First-principles data

Crystal, Space group, Theory, Remark, Average volume per atom [Å³/atom]
Al1 Cr2 Fe1, Pmmm, DFT-PBEsol, doubtful, 11.5
TaNiAl, P-6m2, DFT-PBEsol, -, 14.2